Simulation summary

## [TaF(OH)4(H2O)] dissolved in water, S = 0 state in an octahedral environment
ωB97M-V/SMD//B3LYP-D4 with no outer waters results
HOMO energy: -11.158 eV
LUMO energy (may be a diffuse state): 0.691 eV
continuum solvation energy: -158.7 kJ/mol
dipole moment: 10.63 D

## [Ge(HPO4)(OH)4]2− in water, trigonal bipyramidal, singlet, ligand bound by 1 phosphoryl O, protonated at phosphoryl O; ligand, in any protonation state: phosphate
ωB97M-V/SMD//B3LYP-D4 with no outer waters results
HOMO energy: -9.662 eV
LUMO energy (may be a diffuse state): 0.757 eV
continuum solvation energy: -857.7 kJ/mol
dipole moment (about the center of mass): 14.25 D

## [Nb(C4H4O6)(OH)3(H2O)] dissolved in water, distorted octahedral, singlet, ligand bound by 1 alcohol O and 1 carboxyl O, protonated at alcohol O and carboxyl O; ligand, in any protonation state: L-tartrate
ωB97M-V/SMD//B3LYP-D4 with no outer waters results
HOMO energy: -10.226 eV
LUMO energy (may be a diffuse state): 0.442 eV
continuum solvation energy: -180.4 kJ/mol
dipole moment: 10.83 D

## [Hf(C3H2O4)(OH)4]2− in water, octahedral, singlet, ligand bound by 2 carboxyl O; ligand, in any protonation state: malonate
ωB97M-V/SMD//B3LYP-D4 with no outer waters results
HOMO energy: -9.772 eV
LUMO energy (may be a diffuse state): 0.855 eV
continuum solvation energy: -797.6 kJ/mol
dipole moment (about the center of mass): 3.08 D

## aqueous [Fe(C2H8NO)2(OH)2(H2O)2]³⁺, octahedral, sextet, ligand bound by 2 alcohol OH, protonated at amine N ×2 and coordinated alcohol O ×2; ligand, in any protonation state: ethanolamine
ωB97M-V/SMD//B3LYP-D4 with no outer waters results
HOMO energy: -10.644 eV
LUMO energy (may be a diffuse state): -1.110 eV
continuum solvation energy: -1608.9 kJ/mol
dipole moment (about the center of mass): 5.50 D

## [Ru(NH3)4(H2O)2]2+ cation in aqueous media, S = 0 state in an octahedral environment
ωB97M-V/SMD//B3LYP-D4 with no outer waters results
HOMO energy: -7.688 eV
LUMO energy (may be a diffuse state): 0.510 eV
continuum solvation energy: -823.1 kJ/mol
dipole moment (about the center of mass): 3.29 D

## [Cd(C6H5N3)(H2O)5]2+ cation in aqueous media, octahedral, singlet, ligand bound by 1 ring N, protonated at ring N; ligand, in any protonation state: benzotriazole
ωB97M-V/SMD//B3LYP-D4 with no outer waters results
HOMO energy: -9.333 eV
LUMO energy (may be a diffuse state): 0.187 eV
continuum solvation energy: -792.9 kJ/mol
dipole moment (about the center of mass): 10.42 D

## aqueous-phase [Ge(C2H3O2)(OH)4]−, trigonal bipyramidal, singlet, ligand bound by 1 carboxyl O; ligand, in any protonation state: acetate
ωB97M-V/SMD//B3LYP-D4 with no outer waters results
HOMO energy: -10.156 eV
LUMO energy (may be a diffuse state): 0.738 eV
continuum solvation energy: -271.8 kJ/mol
dipole moment (about the center of mass): 8.48 D